First-principles data

Formula, Space group, Case, Functional, Remark, Result
BeAg2SiTeSe3, P1, -, DFT (PBEsol), -, a 5.831 Å; cell length b 5.971 Å; c-axis lattice parameter 6.674 Å; density ρ 5.554 g/cc; mean nearest-neighbour distance 2.361 Å
TiIrGa, P63/mmc, -, DFT-LDA, -, mean density of states in a window of roughly ±0.2 eV centred on E_F 0.602 states/eV per atom
EuZnIn, Imm2, -0.8% biaxial strain in the (001) plane, r2SCAN meta-GGA, -, mean density of states in a window of roughly ±0.2 eV centred on E_F 1.037 states/eV per atom; spin polarization near E_F 71.79 %; largest atomic spin magnetic moment 6.945 Bohr magnetons; strain energy 0.952 meV atom⁻¹; mean biaxial stress (tension positive) -0.739 GPa
manganese tetraboride, Immm, +2.4% biaxial strain in the (100) plane, PET-OMat-S (machine-learned potential), -, strain energy 15.95 meV atom⁻¹; mean biaxial stress (tension positive) 14.01 GPa
Ga4TeSeS2, -, "2D sheet, -1.5% uniaxial strain along a shortest lattice vector", CHGNet 0.3.0 (machine-learned potential), -, strain energy 0.670 meV atom⁻¹; uniaxial stress (tension positive) -0.471 N/m
LaIrAg, Imma, on the lattice of LaIrCu, r2SCAN meta-GGA, -, mean density of states in a window of roughly ±0.2 eV centred on E_F 0.414 states/eV per atom
C6H14N8NiO2, P21/c, at 4 GPa, r2SCAN+rVV10, doubtful, electron effective mass m* 1.60 m₀
Ti6SiGe5, C2, -, SevenNet-l3i5 (machine-learned potential), without LO-TO splitting, highest phonon wavenumber at q = 0 (without LO–TO splitting) 384 1/cm
Mn2CoNi4, Imm2, -, PBEsol+DMFT, -, calculated energy band gap 0.00 eV
barium vanadium sulfide, Pm-3m, at 4 GPa, rev-vdW-DF2, -, calculated energy band gap 0.00 eV
C6H18Cl4P2Si, P21/c, at 0.5 GPa, rVV10, -, calculated direct band gap 3.911 eV
HfZr4Hg, P4/mmm, -, DFT (PBEsol), -, atomic volume 21.6 Å³ per atom
NbZn2Tl, P4/mmm, -, DFT (PBEsol), -, atomic volume 16.8 Å³ per atom
NaHTe, P21/m, -, DFT (PBEsol), -, G_VRH 4.71 GPa; Young's modulus (Voigt–Reuss–Hill average) 12.88 GPa; VRH Poisson's ratio 0.368; polycrystalline longitudinal sound velocity 2.492 km s⁻¹; transverse elastic wave velocity in the polycrystal 1.137 km s⁻¹
Hf2MoWO10, Pm, "+1% biaxial strain in the (001) plane, other dimensions held", HSE06@PBE, -, calculated direct band gap 2.816 eV
Au2Ag2Ga, P4/mbm, -3% uniaxial strain along [110], r2SCAN meta-GGA, doubtful: two programs disagree under PBEsol, tension-positive uniaxial stress -2.406 GPa